When CdHgZnS3 (P3m1) is calculated with Stillinger-Weber (force field), the elastic constant C44 is 27.24 GPa, the Poisson's ratio (Hill average) is 0.314, the longitudinal speed of sound in a polycrystal is 4.605 km/s, the transverse speed of sound in a polycrystal is 2.399 km/s and the elastic Debye temperature is 280.6 K.
We ran WC on CSi9 (R3m) and found that its volume is 18.3 Å³ per atom.